compound & space group & theory & result \\
\hline
ZrTi5C3 & C2/m & r2SCAN meta-GGA & unscreened Drude ħω_p 3.10 eV; minimum unscreened ħω_p over polarizations 2.77 eV; first (lowest) plasmon energy 16.44 eV; solar absorptance at zero transmittance 51 %; T_lum (film thickness 10 nm) 30 %; spectral width of the hyperbolic regime 0.00 eV \\
HfRhIrGa & I-4m2 & r2SCAN meta-GGA & unscreened Drude ħω_p 5.26 eV; minimum unscreened ħω_p over polarizations 2.07 eV; first (lowest) plasmon energy 15.55 eV; solar absorptance at zero transmittance 44 %; T_lum (film thickness 10 nm) 22 %; spectral width of the hyperbolic regime 1.36 eV \\
MoPd3Pt3 & P63/m & r2SCAN meta-GGA & unscreened Drude ħω_p 2.51 eV; minimum unscreened ħω_p over polarizations 2.32 eV; plasmonic FOM (−Re ε/Im ε) at 633 nm 0.38; solar absorptance at zero transmittance 30 %; T_lum (film thickness 10 nm) 13 %; spectral width of the hyperbolic regime 0.00 eV \\
Sc2PtZn2 & Cmmm & r2SCAN meta-GGA & unscreened Drude ħω_p 4.97 eV; minimum unscreened ħω_p over polarizations 3.55 eV; first (lowest) plasmon energy 12.45 eV; plasmonic FOM (−Re ε/Im ε) at 633 nm 0.41; solar absorptance at zero transmittance 40 %; T_lum (film thickness 10 nm) 37 % \\
In4SnBi & Pmma & r2SCAN meta-GGA & unscreened Drude ħω_p 6.38 eV; minimum unscreened ħω_p over polarizations 5.27 eV; first (lowest) plasmon energy 12.01 eV; plasmonic FOM (−Re ε/Im ε) at 633 nm 1.1; solar absorptance at zero transmittance 17 %; T_lum (film thickness 10 nm) 13 % \\
Sr2YRh4Sb3 & P-4m2 & r2SCAN meta-GGA & unscreened Drude ħω_p 2.63 eV; minimum unscreened ħω_p over polarizations 2.58 eV; first (lowest) plasmon energy 13.78 eV; solar absorptance at zero transmittance 51 %; T_lum (film thickness 10 nm) 35 %; spectral width of the hyperbolic regime 0.00 eV \\
Y3Cu2 & Cmmm & r2SCAN meta-GGA & unscreened Drude ħω_p 3.02 eV; minimum unscreened ħω_p over polarizations 2.53 eV; first (lowest) plasmon energy 12.22 eV; plasmonic FOM (−Re ε/Im ε) at 633 nm 0.40; solar absorptance at zero transmittance 41 %; T_lum (film thickness 10 nm) 38 % \\
ordered Mg0.5Zn0.5RhGa & P-3m1 & r2SCAN meta-GGA & unscreened Drude ħω_p 6.27 eV; minimum unscreened ħω_p over polarizations 5.65 eV; first (lowest) plasmon energy 17.43 eV; plasmonic FOM (−Re ε/Im ε) at 633 nm 0.13; solar absorptance at zero transmittance 38 %; T_lum (film thickness 10 nm) 35 % \\
Sc3TiPt4 & I4/mmm & r2SCAN meta-GGA & unscreened Drude ħω_p 5.44 eV; minimum unscreened ħω_p over polarizations 5.04 eV; first (lowest) plasmon energy 12.27 eV; plasmonic FOM (−Re ε/Im ε) at 633 nm 1.1; solar absorptance at zero transmittance 36 %; T_lum (film thickness 10 nm) 57 % \\
LaPd2PtGe & I4mm & r2SCAN meta-GGA & unscreened Drude ħω_p 3.86 eV; minimum unscreened ħω_p over polarizations 3.50 eV; first (lowest) plasmon energy 11.84 eV; plasmonic FOM (−Re ε/Im ε) at 633 nm 0.04; solar absorptance at zero transmittance 42 %; T_lum (film thickness 10 nm) 27 % \\
YPdSi & Pmmn & r2SCAN meta-GGA & unscreened Drude ħω_p 3.15 eV; minimum unscreened ħω_p over polarizations 2.59 eV; first (lowest) plasmon energy 15.56 eV; solar absorptance at zero transmittance 51 %; T_lum (film thickness 10 nm) 29 %; spectral width of the hyperbolic regime 0.00 eV \\
Ba2Bi3 & P4/mbm & r²SCAN+rVV10 & unscreened Drude ħω_p 3.23 eV; minimum unscreened ħω_p over polarizations 2.63 eV; first (lowest) plasmon energy 10.23 eV; plasmonic FOM (−Re ε/Im ε) at 633 nm 0.06; solar absorptance at zero transmittance 51 %; T_lum (film thickness 10 nm) 38 % \\
Ta4AlC2As & P-6m2 & r2SCAN meta-GGA & unscreened Drude ħω_p 4.59 eV; minimum unscreened ħω_p over polarizations 2.19 eV; first (lowest) plasmon energy 21.83 eV; solar absorptance at zero transmittance 44 %; T_lum (film thickness 10 nm) 23 %; spectral width of the hyperbolic regime 0.21 eV \\
Mg3Cu2Al7 & R-3m & r2SCAN meta-GGA & unscreened Drude ħω_p 6.16 eV; minimum unscreened ħω_p over polarizations 3.90 eV; first (lowest) plasmon energy 14.62 eV; plasmonic FOM (−Re ε/Im ε) at 633 nm 0.86; solar absorptance at zero transmittance 21 %; T_lum (film thickness 10 nm) 11 % \\
Sc6GeS5 & C2/m & r2SCAN meta-GGA & unscreened Drude ħω_p 4.98 eV; minimum unscreened ħω_p over polarizations 4.89 eV; first (lowest) plasmon energy 1.75 eV; width of the transparent window on the high-energy side of the plasmon 0.00 eV; solar absorptance at zero transmittance 46 %; T_lum (film thickness 10 nm) 54 % \\
Sc4Co3Zn & P4/mmm & r2SCAN meta-GGA & unscreened Drude ħω_p 4.64 eV; first (lowest) plasmon energy 13.73 eV; solar absorptance at zero transmittance 49 %; T_lum (film thickness 10 nm) 30 %; spectral width of the hyperbolic regime 0.00 eV; average interband ε₂ between 800 and 2500 nm 17 \\
Sc6IrSe2 & P-62m & r2SCAN meta-GGA & unscreened Drude ħω_p 1.81 eV; minimum unscreened ħω_p over polarizations 1.35 eV; first (lowest) plasmon energy 10.17 eV; plasmonic FOM (−Re ε/Im ε) at 633 nm 0.34; solar absorptance at zero transmittance 46 %; T_lum (film thickness 10 nm) 36 % \\
MgIrIn2 & Cmcm & r2SCAN meta-GGA & unscreened Drude ħω_p 4.82 eV; minimum unscreened ħω_p over polarizations 2.93 eV; first (lowest) plasmon energy 13.16 eV; plasmonic FOM (−Re ε/Im ε) at 633 nm 0.20; solar absorptance at zero transmittance 39 %; T_lum (film thickness 10 nm) 31 % \\
Sc2CoAg & P4/mmm & r2SCAN meta-GGA & unscreened Drude ħω_p 4.38 eV; minimum unscreened ħω_p over polarizations 3.15 eV; first (lowest) plasmon energy 12.13 eV; solar absorptance at zero transmittance 45 %; T_lum (film thickness 10 nm) 36 %; spectral width of the hyperbolic regime 0.07 eV \\
Ti3Ir2Ge3 & P-62m & r2SCAN meta-GGA & unscreened Drude ħω_p 3.46 eV; minimum unscreened ħω_p over polarizations 2.35 eV; first (lowest) plasmon energy 19.85 eV; solar absorptance at zero transmittance 46 %; T_lum (film thickness 10 nm) 15 %; spectral width of the hyperbolic regime 0.01 eV \\
Pd8GaAl2 & Immm & r2SCAN meta-GGA & unscreened Drude ħω_p 4.62 eV; minimum unscreened ħω_p over polarizations 4.11 eV; plasmonic FOM (−Re ε/Im ε) at 633 nm 0.35; solar absorptance at zero transmittance 35 %; T_lum (film thickness 10 nm) 23 %; spectral width of the hyperbolic regime 0.00 eV \\
BaRu2BP & I4mm & r2SCAN meta-GGA & unscreened Drude ħω_p 2.67 eV; minimum unscreened ħω_p over polarizations 2.05 eV; first (lowest) plasmon energy 12.63 eV; solar absorptance at zero transmittance 57 %; T_lum (film thickness 10 nm) 38 %; spectral width of the hyperbolic regime 0.00 eV \\
LaCo2B2C & I4/mmm & r2SCAN meta-GGA & unscreened Drude ħω_p 3.16 eV; minimum unscreened ħω_p over polarizations 2.24 eV; first (lowest) plasmon energy 15.27 eV; plasmonic FOM (−Re ε/Im ε) at 633 nm 0.04; solar absorptance at zero transmittance 44 %; T_lum (film thickness 10 nm) 21 % \\
Sr2PtAu3Ga4 & P-4m2 & r2SCAN meta-GGA & unscreened Drude ħω_p 5.08 eV; minimum unscreened ħω_p over polarizations 3.41 eV; first (lowest) plasmon energy 12.05 eV; plasmonic FOM (−Re ε/Im ε) at 633 nm 0.81; solar absorptance at zero transmittance 30 %; T_lum (film thickness 10 nm) 29 % \\